Simulation summary

## GaMe2Cl adsorbed on α-cristobalite SiO2(101) with 4.9 single silanols per nm², non-dissociative adsorption, θ = 0.61 nm⁻²
r²SCAN+rVV10 results
shortest adsorbate–surface Ga–O distance: 2.13 Å
shortest donor-H-to-acceptor distance in O-H···Cl hydrogen bonds from the surface: 2.21 Å
largest change in Ga-Cl bond length on adsorption: 0.110 Å

## Heusler LuNi2Sn, DFT-r2SCAN optimised crystal structure
PBEsol + Boltzmann transport with a constant mean free path results
remark: the same calculation in r2SCAN missed its lab check
apparent Hall density at T = 295 K based on the magnitude of the average RH: 7.09 ×10²² cm⁻³
μ_Hall/ℓ (T = 295 K, MFP ℓ in nm): 0.727 cm2/V·s

## tBuCOOH adsorbed on hydroxylated monoclinic HfO2(-111), with 2.3 terminal OH and 2.3 bridging OH per nm², non-dissociative adsorption, θ = 0.76 nm⁻²
HSE06-D3//r²SCAN+rVV10 results
remark: not checked against measurements; at best metastable, as a reacted form is lower in r2SCAN+rVV10
energy of adsorption, negative when adsorption is favorable: -1.75 eV

## 4H-SiC, interstitial hydrogen atom neighboring an interstitial hydrogen atom, 4H polytype, charge -1, spin 1/2, about C1 symmetry, nucleus: C with 4 Si at 1.88 to 1.95 Å and 1 H at 2.10 Å, 2.1 Å from the atom with the most spin
hybrid DFT (HSE06) results
remark: this charge is never the stable one
smallest-magnitude principal component of the carbon-13 HFC tensor: 19.2 MHz
¹³C hyperfine tensor eigenvalue with the second-largest absolute value: 19.2 MHz
largest-magnitude principal value of the ¹³C hyperfine tensor: 31.4 MHz
part of the ¹³C hyperfine constant a_iso due to core-electron spin polarization: -3.19 MHz

## rutile cell of 8 TiO2 formula units in which germanium replaces 1 of the titanium atoms, (101) film coherently strained to RuO2, space group P-1, ideal rutile axes
DFT (LDA) results
remark: the same calculation in r2SCAN+rVV10 missed its lab check; r2SCAN+rVV10 missed a lab check of how strain shifts anatase's soft mode; undoped rutile TiO2 comes out much too soft
soft-mode frequency ωs in the a direction: 88 1/cm
ω_soft (E ∥ b): 110 1/cm
frequency of the soft mode polarized along c: 116 1/cm
relative contribution of the soft mode to the lattice dielectric constant along a: 0.19
fractional soft-mode contribution to ε_ion along b: 0.31
Δε_soft/ε_ion along c: 0.35

## Be dopant on the Hf site at the 180° (010) domain wall in orthorhombic Pca2_1 Hf0.5Zr0.5O2, opposite sign of tetragonal distortion in the two domains, no polar-layer offset, local Pbca structure, cations layered along [001], defect of charge -2 at fractional coordinates (0, 0, 0) of the paraelectric parent, wall area 53 Å² per defect, oxygen crosses the cation plane as the wall moves
HSE06 on r²SCAN+rVV10 geometries results
remark: not checked against measurements; uncorrected for its images' field, which can attract the wall
energy barrier for the domain wall to step through the defect in the easier direction: 0.964 eV
activation energy of the single wall step that crosses the defect, taken in the harder direction: 0.974 eV
highest overall energy barrier for domain-wall motion past the defect in the easier direction: 0.965 eV
overall migration barrier of the domain wall past the defect in the harder direction: 0.974 eV

## gas-phase reaction AlHF2 → AlF + HF
rev-vdW-DF2//PBE0-D3(BJ) results
remark: the same calculation in ωB97M-V missed its lab check
reaction enthalpy at 298 K: 222.2 kJ/mol

## tetragonal polymorph of HfO2 (P42/nmc) with 3.12% of its cation sites taken by Ba and 6.25% by Nb, unstressed, disorder represented by a single Hf29Nb2BaO64 quasirandom cell
DFT-PBEsol results
remark: not checked against measurements; the tetragonal cell is distorted, and is tetragonal only on average
direction-averaged optical permittivity: 5.29